| formula | method | remark | energy of the substitutional Si above the most stable state of Si there [eV] | energy of the Si interstitial or interstitialcy above the most stable state of Si there [eV] |
|---|---|---|---|---|
| Si diffusion along the Σ5 (001) twist grain boundary in bcc W | r2SCAN | this method missed its lab check | 0.00 | 0.67 |